Computed values

At the r2SCAN level, oxygen vacancy near the HfO2/Ge(001) interface (2.4 Å into the amorphous HfO2 from interface 1, the upper (001) face of Ge against HfO2, total charge +1, reaction: H in the O vacancy → the vacancy + H on a nearby anion) (remark: one path at one site in one model; more than one step, with one saddle converged; not checked against measurements) shows a forward barrier height of 2.12 eV and a back-reaction barrier, Eb,rev of 2.65 eV. According to HSE06 on r2SCAN geometries, the recoil ejection of F from the surface of hydrogen-terminated silicon (110) surface (one H per topmost atom) after uptake of 4.8 HF per square nanometer (T = 0 K, cell area A = 1.25 nm², outward recoil ⊥ surface, outermost F bound to 1 surface Si) (remark: the same calculation in r2SCAN missed its lab check on differences between elements' cohesive energies) has an unrelaxed binding energy of F (cost of removal as a neutral atom, all atoms fixed) of 6.56 eV. At the DD-PBE0 on HSE06 geometries level, substitutional vanadium on the silicon site in sinoite (disilicon dinitride oxide) (charge 0, spin 1/2, about C1 symmetry, nucleus: Si with 1 O at 1.62 Å and 3 N at 1.70 to 1.73 Å, 3.01 Å from the atom with the most spin) (remark: the isotropic part lacks core polarization) shows an isotropic hyperfine constant a(²⁹Si) of -9.69 MHz and a b(²⁹Si) (A∥ = a + 2b) of -1.33 MHz. According to ωB97X-D3(BJ), the gas-phase protolysis Ga(CH3)3 + H2O2 → Ga(CH3)2(OOH) + CH4 has an entropy of reaction at 298 K and 1 bar of -15.6 J/(mol K). At the transition-state theory on HSE06-D3(BJ)//r2SCAN+rVV10 level, the reaction Si-N-H* + WF6 → Si-N-WF5* + HF (next cycle's ligand exchange; following N-H* + SiCl4 → N-SiCl3* + HCl and then N-SiCl3* + NH3 → N-SiCl2(NH2)* + HCl and then N-SiCl2(NH2)* + NH3 → N-SiCl(NH2)2* + HCl and then N-SiCl(NH2)2* + NH3 → N-Si(NH2)3* + HCl; the grafted Si is bonded to one NH of the surface) on NH2/NH-terminated β-Si3N4(0001) (6.0 and 6.0 nm⁻², respectively) (lateral cell size 1.50 nm²) (remark: r2SCAN+rVV10 missed its lab check on barriers) shows a log_10 k(300 °C) for barrier crossing by the adsorbed reactant (k in s⁻¹) of 4.5 and a log_10 k(400 °C) for barrier crossing by the adsorbed reactant (k in s⁻¹) of 5.8. According to non-spin-polarized r2SCAN+rVV10//rev-vdW-DF2, the reaction CNH* → NH* + C* on D023-ZrAl3(110) (remark: the same calculation in rev-vdW-DF2 missed its lab check; these minima needn't be the lowest) has an Ea,fwd (from the adjacent pre-TS minimum) of 0.512 eV and a reverse barrier from the local minimum just after the transition state of 0.963 eV. According to rev-vdW-DF2, the CH3N(CH3)CH2CH2N(CH2)CH2 adsorbate on the Co/Si-terminated CoSi2(110) facet has a net QTAIM charge on the adsorbate of -1.03 e, a work-function difference between the surface with and without the adsorbate, one adsorbate per 1.21 nm² of -1.48 eV and a highest harmonic vibrational frequency of the adsorbate of 3035 cm-1. At the r2SCAN level, a single interstitial Ga atom in a-Zn2SiO4 (q = +3, cell-to-cell mean) (remark: a learned potential made the glass) shows a QTAIM charge of Ga at the start of migration of 1.99 e, a total magnetic moment in the initial state of migration of 0.0 Bohr magnetons, a nearest-neighbor distance of Ga in the initial state of migration of 1.81 angstrom and a strain energy of the glass in the initial state of migration of 6.12 eV.